Simulation summary

r2SCAN ΔSCF on r2SCAN+rVV10 geometries predicts that an O atom (bonded to O, and to 2 Hf of the surface) of intact adsorbed O3 on bare m-HfO2(001) surface (coverage 0.95 per nm²) (remark: its lab check passed, but had no case like this; the surface is metastable, as it has a lower form; at best metastable, as a reacted form is lower; a bond of the surface opens; less sure, as electrons probably drifted into a level that the hole pulls down) has an EB(O 1s) (adsorbate-free surface E_vac = 0, calibrated to one experimental line) of 537.47 eV, an O 1s BE shift from the substrate signal of 1.43 eV and a screening component of the substrate-referenced oxygen 1s binding-energy shift of -0.05 eV.